DFT results

parallel bilayer of PtSe2 on HfSe2 in AbC CaB stacking, stacking order: bottom → top, anions: uppercase, in-plane lattices: strained to match
functional: DFT-LDA
remark: not checked against measurements
energy difference ΔE from the AbC AbC configuration: 106.78 meV per unit cell
vertical distance between the nearest atomic planes of adjacent layers: 3.556 angstrom
electrostatic potential step Δφ across the slab (vacuum above minus below): 126.8 mV

a parallel bilayer of PtSe2 on SnS2 in AbC CaB stacking, sites lettered from the bottom, anions in capitals, strained to a common lattice
functional: HSE06-D3(BJ) on r2SCAN+rVV10 geometries
remark: not checked against measurements; sensitive to the layer spacing, which this method didn't relax
energy difference ΔE from the AbC AbC configuration: 145.15 meV per unit cell